Ir(111), with a quarter layer of O in fcc hollows (2×2), surface Ir atom (bonded to H and 9 Ir; 1.2 Å below the adsorbate-free surface's top heavy atom) beside intact adsorbed SiMe4, coverage 0.98 per nm²
functional: r2SCAN+rVV10
interatomic distance between bonded Ir and H atoms: 1.95 Å
minimum Ir–Ir bond length: 2.71 Å
upper end of the Ir–Ir bond-length range: 2.73 Å

Si2H6 on the Si-terminated (10-12) surface of NbSi2
functional: rev-vdW-DF2
remark: this method missed its lab check on binding energies; some starts fell apart, so it may be short-lived
Gibbs adsorption energy within the harmonic approximation at 200 °C and 10 Pa: 0.22 eV
Gibbs adsorption energy within the harmonic approximation at 300 °C and 10 Pa: 0.47 eV
Gibbs adsorption energy within the harmonic approximation at 400 °C and 10 Pa: 0.72 eV

fluorinated monoclinic HfO2(-111) with 18.3 × 10¹⁴ F atoms/cm², one impact of a neutral 15 eV Ar atom, normal impact, in-plane distance from the aim point 1.14 Å for F (height 1.0 Å) and 1.30 Å for Hf (depth 0.5 Å), sample at 0 K, depths referenced to the topmost host atom, negative outward
functional: r2SCAN molecular dynamics
remark: one trajectory, not a mean
distance from the impinging particle to its closest neighbor after 1.3 fs of simulation time: 3.27 Å
distance from the impinging particle to its closest neighbor after 8.9 fs of simulation time: 2.67 Å
distance from the impinging particle to its closest neighbor after 16.7 fs of simulation time: 2.13 Å
distance from the impinging particle to its closest neighbor after 25.1 fs of simulation time: 1.84 Å
distance from the impinging particle to its closest neighbor after 35.6 fs of simulation time: 2.18 Å
distance from the impinging particle to its closest neighbor after 52.1 fs of simulation time: 2.18 Å

gas-phase reaction TiCl3 → TiCl2 + Cl
functional: optB88-vdW//PBE0-D3(BJ)
molar enthalpy of reaction at 298 K: 461.8 kJ/mol

clean ruthenium (0001) surface, reaction MoCl5 → MoCl4* + Cl* at a full inhibitor layer of acetic acid (bound by AcOH → C2H3O2* + ½ H2; 7.6 per nm²), supercell area of 1.57 nm²
functional: r2SCAN+rVV10
remark: the inhibitors move aside, over an unknown barrier
Bader charge on the reacting Ru atom in the transition state: 0.12 e
Bader charge on the reacting Mo atom in the transition state: 1.82 e
Bader charge on the reacting Cl atom in the transition state: -0.65 e

the gas-phase ion-pair formation e⁻ + n-C3F7 → C2F4⁺ + CF3⁻ + e⁻, parent molecule: heptafluoropropyl radical
functional: r2SCAN-D4//ωB97X-D3(BJ)
remark: not checked against measurements
thermochemical threshold at 0 K: 9.83 eV

alpha-quartz silica, silicon interstitial, charge +1, spin 1/2, about C1 symmetry, nucleus: Si with 2 O at 1.61 to 1.85 Å and 1 Si at 2.30 Å, part of the defect and with the most spin
functional: DD-PBE0 on HSE06 geometries
remark: the state is in doubt
atomic spin population (Voronoi partitioning): 0.581 electrons

gaseous VO2Br, name: bromodioxovanadium
functional: ωB97M-V//ωB97X-D3(BJ)
remark: not checked against measurements; unsure, as CCSD(T) disagrees; the double hybrid and the other functionals disagree
anion vertical electron detachment energy (VEDE): 3.57 eV

the aqueous cleavage of the Si-O bond of Si(CH3)(OH)2-OSiH3 (a cluster model of a low-k organosilicate) by F⁻ with NH4⁺, 3 further explicit waters, etchant at 1 mol/L, its parts already together, associative path
functional: LC-ωPBE-D3(BJ)/SMD//B3LYP-D4
remark: this method missed its lab check
free energy of activation ΔG_act (25 °C, max. rise from reactants or any prior minimum): 71.6 kJ/mol
log10 of the per-bond transition state theory rate in s⁻¹ at 25 °C with 1 M preformed etchant complex: 0.3

am-InGaZnO4 with a surface OH concentration of 6.9 per nm², C atom (in C8H25N4Zr; bonded to 3 H and N; one of 8 alike) of reacted Zr(NMe2)4 (turned into C8H25N4Zr (with H from the slab, on Ga and O)), 0.86 nm⁻² coverage
functional: r2SCAN on r2SCAN+rVV10 geometries
remark: one small patch, and a learned potential made the glass; the surface is metastable, as it has a lower form; other products may be lower
Q_Bader of C (ground state): 0.28 e
net Bader charge of the core-ionized carbon atom, core-hole charge included: -0.81 e
adsorbate's uptake of Bader electrons in response to core ionisation (overstates the charge transfer): 0.14
CLS_max − CLS_min for C 1s over like atoms (initial state): 0.69 eV

gaseous AlMeI, name: iodo(methyl)aluminium
functional: r2SCAN-D4//ωB97X-D3(BJ)
remark: not checked against measurements
first vertical ionization energy: 7.61 eV
EA (vertical): 1.06 eV
adiabatic electron affinity: 1.57 eV
anion vertical electron detachment energy (VEDE): 1.92 eV

gaseous SiF3(NHtBu), name: (tert-butylamino)trifluorosilane
functional: B2GP-PLYP-D3(BJ)//ωB97X-D3(BJ)
remark: not checked against measurements; the ion is at best metastable; a dipole-bound anion wouldn't show in this basis
adiabatic electron affinity: -0.90 eV